Calculated properties

- cubic O3Y2 (No. 206), N_O-Ge_Y pair, C1-symmetric defect with net charge +1: HSE06 at r2SCAN's lattice bond length r(N–Ge) in the defect centre 1.864 Å
- amorphous In-Ga oxide (In:Ga = 1:1), In atom (with a share of the trapped electrons; neighbours O at 2.10, 2.11 and 2.13 Å; nearest metal In at 2.76 Å; 1.49 Å from the defect) at an O vacancy with one H 3.4 Å away (charge -1; as H on metal; the missing O was bonded to 3 In and 1 Ga; the metals nearest to the vacant site are In at 1.5 Å, In at 2.0 Å, Ga at 2.2 Å, In at 3.3 Å and Ga at 3.6 Å): LAK on r2SCAN geometries (remark: such values missed their lab check, which had only other elements; a learned potential made the glass; metals trap two of the electrons, and in HSE06 such forms are almost never as stable as charge +1) ¹¹⁵In NMR quadrupolar coupling parameter C_Q -249 MHz, EFG tensor asymmetry 0.72
- monoclinic HfO2 (No. 14), H_i-Sn_Hf pair, spin-polarized, total moment 0 μB at charge state -1 and 1 μB at charge state -2, not the lowest-energy structure but a metastable one at charge state -2: HISS (remark: one charge is never the lowest (negative U); the pair isn't bound at some charges) configuration-coordinate difference ΔQ between the q = -1 and q = -2 equilibrium geometries 2.35 amu^½ Å, maximum atomic displacement between charge states -1 and -2 0.26 Å
- H/Ge(111) at a coverage of one H on every top-layer Ge atom, etch step (*Ge)GeH2F + HCl(g) → *GeH + GeH2ClF(g) (HCl breaking the last Ge-Ge back bond), simulation box with 1.25 nm² in-plane area: HSE06-D3(BJ)//r2SCAN+rVV10 (remark: not checked against measurements) ΔE_ads prior to reaction (< 0 when bound) -0.35 eV, reaction energy from separated reactants to separated products 0.00 eV, ΔE (separated reactants → adsorbed products) -0.28 eV, desorption energy of the gas-phase product 0.28 eV
- Ce-doped polar orthorhombic Hf0.5Zr0.5O2 (Pca2₁) with Ce on 12.5% of cation sites, (111) thin film, in-plane biaxial strain 0%, one Hf14Zr14Ce4O64 quasirandom supercell, homogeneous ferroelectric switching along the polar/spacer layer-exchange path: r2SCAN+rVV10 mean displacement of the anion sublattice relative to the cation sublattice 0.532 Å, effective charge of an anion over its travel -1.94 e
- HfO4Zr (No. 4), K_i defect, alloy with ordered site occupancies: DD-RSH-CAM closest potassium–oxygen distance, charge state +1 2.28 Å, closest potassium–oxygen distance, charge state 0 2.29 Å
- sinoite (N2OSi2), Ni_Si defect, spin state with total moment 3 μB for defect charge -1 and 2 μB for defect charge -2: DD-r2SCAN (remark: such barriers missed their lab check, and real ones can be far lower) Marcus-theory energy barrier to hole capture, initial charge -2 2.36 eV
- cleavage of the Si–Si bond in the Si cluster model Si(SiH3)(OH)2-SiH3 by aqueous F⁻, microsolvated by 4 extra waters, 1 mol/L etchant, associative route: DLPNO-CCSD(T)/CBS//B3LYP-D4 plus ωB97M-V/SMD solvation (remark: this method missed its lab check; in ωB97M-V/SMD it lies below a neighboring minimum, so is no barrier from that side) Gibbs free energy change at 25 °C from the isolated reactants to the third transition state (transfer of hydrogen) 26.2 kJ/mol
- bare β-Si3N4 (10-10) surface, surface N atom (bonded to 3 Si; 2.0 Å below the adsorbate-free surface's top heavy atom; one of 2 alike) beside reacted AlMe3 (split into CH3Al (on N) and 2 × CH3 (on Si)), coverage = 0.76/nm2: r2SCAN on r2SCAN+rVV10 geometries (remark: other products may be lower) ground-state Bader charge of N -2.32 e, Bader charge of N with the core hole (hole charge included) -1.74 e
- amorphous In-Zn oxide (In:Zn = 1:3), In atom (bonded to 5 O; 3.27 Å from the defect) at an O vacancy (charge 0; the missing O was bonded to 1 In and 3 Zn; nearest metals In at 1.7 Å, Zn at 1.8 Å, Zn at 2.1 Å, Zn at 2.5 Å and In at 3.3 Å): r²SCAN (remark: not checked against measurements; a learned potential made the glass; it may ionize in a larger cell; with the core hole its sign may differ) In 1s binding energy shift without final-state effects, relative to the In average in the defect-free film 0.40 eV, initial-state indium 1s core-electron binding energy minus that of the same atom without the defect 0.26 eV
- CH3N(CH3)CH2CHN(CH3)CH3 on Co/Si-terminated CoSi2(110): optB88-vdW//rev-vdW-DF2 (remark: the same calculation in rev-vdW-DF2 missed its lab check) formation energy relative to CH4(g), NH3(g) and H2(g) 4.07 eV
- non-polar orthorhombic (Pbcn) HfO2 with Al on 3.12% of the cation sites and V on 3.12% of the cation sites, stress-free, one quasi-random Hf30AlVO64 cell: GGA-PBEsol (remark: not checked against measurements) total energy difference with respect to the polar Pca2_1 polymorph 30.2 meV per formula unit
- cubic Mo (No. 229), randomly distributed substitutional In on Mo sites, 12.0 defects per 100 lattice sites: GGA-PBEsol closest In···In contact 2.78 Å, shortest In–Mo distance 2.72 Å, closest Mo···Mo contact 2.51 Å
- In2O3 (Ia-3) with Ce on 6.25% of the In sites (1.9×10²¹ cm⁻³), periodic array of neutral dopants, site beside 6 O, at the undoped r2SCAN lattice, site symmetry 2, no spin-orbit coupling: r²SCAN (remark: not checked against measurements; another form is close in energy, and other methods may prefer it; dopant states pin the Fermi level, so the carrier count is an estimate) doping-induced shift of the lowest level of the split valence band edge (majority spin) -0.177 eV, majority-spin VB edge spectral weight in the lowest split component 14 %, change in energy with doping of the next-to-lowest level split from the top of the valence band, for majority spin -0.120 eV, majority-spin spectral weight of the second-lowest level of the split valence band edge 24 %, shift on doping of the third-lowest level into which the valence band edge splits, majority spin -0.032 eV, spectral weight of the third-lowest level into which the valence band edge splits, majority spin 56 %
- diamond cubic Si (Fd-3m), Au on Si's site next to In on Si's site, charge 0, spin 1, about C3v symmetry, nucleus: Si with 3 Si at 2.33 to 2.35 Å and 1 In at 2.54 Å, 4.26 Å from the atom with the most spin, mean of 3 alike: r2SCAN on HSE06 geometries (remark: the ground state is unsure) spin density integrated over the atom's Voronoi cell 0.043 electrons
- amorphous In3GaZn2O8 with an amorphous HfO2 overlayer, O atom (bonded to 3 Hf at 2.06 to 2.18 Å; 2.5 Å from the defect's centre; 0.8 Å into the amorphous HfO2 from the interface) at N on O's site with added H (charge 0; 0.9 Å into the amorphous In3GaZn2O8 from the interface) in a stack: PBEsol ΔSCF on HSE06 geometries (remark: atoms' shifts narrowly missed their lab check; one small model of the interface) O 1s core-level shift relative to the same atom in the defect-free structure -0.02 eV, O 1s chemical shift due to initial-state effects, relative to the same atom in the defect-free system -0.01 eV, ΔE_B^final(O 1s), screening term only, vs. the same atom without the defect -0.01 eV